Computed values

Task: estimate the r²SCAN result for an iodine-on-selenium substitution in zinc-blende BeSe (F-43m) (12.5% I).
Answer: computed maximum bandgap in the neighbourhood of the Fermi energy 1.857 eV and computed energy separation between the highest filled and lowest empty states 0.000 eV
In the lab, undoped BeSe (adamantine, F-43m) shows a band gap of 4.3 eV (300 K).

Task: estimate the TASK result for Ru substituting for Si in beta-Y2Si2O7 (C2/m) (10% Ru).
Answer: computed energy separation between the highest filled and lowest empty states 1.743 eV

Q: What does HSE give for the (100) facet of URh2Ge2 (uranium rhodium germanide) (P4/nmm) (4.1 Å film) (remark: not the ground state; doubtful: it includes the strain energy of another functional's geometry)?
A: The E_surf is 1.4 J/m².

Task: estimate the r²SCAN result for a neutral Ga-on-Zr antisite (15-fold site) in Zr3GaO (Cmcm) (30-atom cell).
Answer: density of electronic states g(E) within roughly 0.4 eV on either side of the Fermi level 0.536 states/eV per atom

Q: What does PET-OMAD-S (machine-learned potential) give for neutral interstitial magnesium in MgPb3SnS5 (magnesium lead tin sulfide) (Cm) (30-atom cell, from the pure elements)?
A: The defect formation energy is 0.6 eV.

Q: What does GGA-PBEsol give for a germanium-on-aluminum substitution (site 4 of 4) in InGa3Al4N8 (indium gallium aluminum nitride) (P3m1) (1 in 12)?
A: The substitutional energy is 3.4 eV.

Task: estimate the HSE result for a chlorine-on-oxygen substitution in GaPOS3 (P1) (25% Cl).
Answer: computed maximum bandgap in the neighbourhood of the Fermi energy 1.379 eV, computed energy separation between the highest filled and lowest empty states 1.379 eV, total spin magnetic moment of the cell 1 μ_B and highest spin moment of any atom 0.258 μ_B

Task: estimate the GGA-PBEsol result for a neutral missing sulfur atom (site 1 of 2) in Cd3STe2 (P3m1) (48-atom cell, from the pure elements).
Answer: defect formation energy 2.5 eV

Task: estimate the r²SCAN result for a neutral magnesium-on-zirconium antisite defect in Mg-Zr compound Mg3Zr (P4/mmm) (32-atom cell, Zr-rich).
Answer: defect formation energy 0.2 eV

Task: estimate the GGA-PBEsol result for KLiHgF6 (potassium lithium mercury fluoride) (P312).
Answer: V/N 16 Å³/atom

Task: estimate the PET-OMAD-S (machine-learned potential) result for a neutral magnesium-on-strontium antisite defect in Sr-Mg-Bi compound SrMg5Bi4 (P-3m1) (40-atom cell, from the pure elements).
Answer: defect formation energy 2.1 eV

Q: What does GGA-PBEsol give for the La-Pd-Ga compound LaPd2Ga (P6_3/mmc)?
A: The elastic stiffness coefficient c33 is 119.3 GPa, the elastic stiffness coefficient c44 is 30.09 GPa, the ν_VRH is 0.342, the polycrystalline longitudinal elastic wave velocity vl is 4.038 km/s, the aggregate shear-wave velocity VS is 1.977 km/s and the Debye temperature (elastic) is 243.9 K.

Q: What does PET-MAD-S 1.6 (machine-learned potential) give for La6Te3SeS2 (C2/m) (remark: without LO-TO splitting)?
A: The highest optical phonon frequency at Γ is 238 cm⁻¹.

Task: estimate the DFT-LDA result for an iron-on-nickel substitution (12-fold site) in ZrNi5Si (zirconium nickel silicide) (P4/mmm) (1 in 20) (remark: doubtful: it includes the strain energy of another functional's geometry).
Answer: substitutional energy 0.3 eV

Q: What does GGA-PBEsol give for a hafnium-on-niobium substitution (4-fold site) in Ba2Nb5O9 (barium niobium oxide) (P4/mmm) (10% Hf)?
A: The density of electronic states g(E) within roughly 0.4 eV on either side of the Fermi level is 0.250 states/eV per atom.

Task: estimate the r²SCAN result for Pd2CuIn3 (P4/mmm).
Answer: density of electronic states g(E) within roughly 0.4 eV on either side of the Fermi level 0.283 states/eV per atom

Task: estimate the MS1 result for the (010) facet of CaPtSi (calcium platinum silicide) (P2_1/c) (8.6 Å film).
Answer: vacuum work function 3.4 eV

Task: estimate the r²SCAN+D3(BJ) result for MnTa2S6 (manganese tantalum sulfide) (C2/m).
Answer: V/N 19 Å³/atom

Task: estimate the r²SCAN result for a neutral missing platinum atom in Mg-Y-Pt-Cu compound Mg3Y3Pt2Cu (P31m) (27-atom cell).
Answer: average outward relaxation of the first-neighbor shell around the defect 0.062 Å and maximum atomic displacement in the host lattice 0.105 Å

Q: What does r²SCAN give for neutral interstitial calcium in Ca-Ni-Cu compound CaNiCu4 (P-6m2) (36-atom cell)?
A: The maximum atomic displacement in the host lattice is 1.238 Å.

Task: estimate the r²SCAN result for a neutral missing platinum atom (next to 3 Se and 3 Te) in a sheet of Pt3Se4Te2 (27-atom cell, from the pure elements).
Answer: defect formation energy 3.0 eV

Task: estimate the DFT-LDA result for a tungsten-on-zirconium substitution (site 1 of 3) in Zr5Ti3N8 (zirconium titanium nitride) (P4/mmm) (20% W).
Answer: density of electronic states g(E) within roughly 0.4 eV on either side of the Fermi level 0.421 states/eV per atom

Q: What does r²SCAN give for the Cu-Co-Pt-Ni compound Cu5Co2PtNi6 (Cm)?
A: The V/N is 11 Å³/atom.

Q: What does GGA-PBEsol give for the (010) surface of In2AlP3 (Cm) (12.2 Å film)?
A: The ionization potential (IP) is 5.4 eV.

Q: What does EAM (force field) give for the (110) facet of Mo-Pt-Pd-Ni compound MoPtPdNi (P4mm) (3.8 Å film)?
A: The E_surf is 2.0 J/m².

Q: What does HSE give for a neutral missing sulfur atom (next to 6 Ba) in Ba3SnS4 (barium tin sulfide) (Pmm2) (32-atom cell, from the pure elements) (remark: doubtful: it includes the strain energy of another functional's geometry)?
A: The defect formation energy is 4.6 eV.

Q: What does r²SCAN give for AgZn2AlSe4 (silver zinc aluminum selenide) (Fmm2)?
A: The me* is 0.14 m_e.

Task: estimate the PET-OMat-S (machine-learned potential) result for the Mg-Sc-Ir-Ga compound MgScIr2Ga2 (P-3m1).
Answer: elastic stiffness coefficient c44 56.44 GPa, ν_VRH 0.308, polycrystalline longitudinal elastic wave velocity vl 4.296 km/s, aggregate shear-wave velocity VS 2.263 km/s and Debye temperature (elastic) 298.9 K

Q: What does r²SCAN give for a neutral missing silicon atom (next to 10 Mo) in Mo10Si5P (C2) (32-atom cell)?
A: The average outward relaxation of the first-neighbor shell around the defect is -0.042 Å and the maximum atomic displacement in the host lattice is 0.130 Å.

Task: estimate the GGA-PBEsol result for a neutral missing selenium atom (next to 6 Sn) in SrSn2Se3 (strontium tin selenide) (P-3m1) (24-atom cell, from the pure elements).
Answer: defect formation energy 2.3 eV

Task: estimate the SevenNet-l3i5 (machine-learned potential) result for the (100) surface of CaPtZnAl2 (I4mm) (10.3 Å film).
Answer: E_surf 0.9 J/m²

Task: estimate the GGA-PBEsol result for a neutral missing niobium atom in Ta-Nb-Al compound TaNbAl2 (P4/mmm) (32-atom cell).
Answer: density of electronic states g(E) within roughly 0.4 eV on either side of the Fermi level 0.498 states/eV per atom